Computed values

We ran rVV10 on V2TiReS8 (Pmm2) and found that its formation energy is -1.00 eV/atom.

When SnAuTi4C2 (P-6m2) is calculated with r2SCAN meta-GGA, the resistivity from phonons at 300 K (in the basal plane) is 38.58 μΩ cm, the resistivity from phonons at 300 K (along c) is 108.3 μΩ cm and the electrons' mean free path at 300 K is 4.699 nm.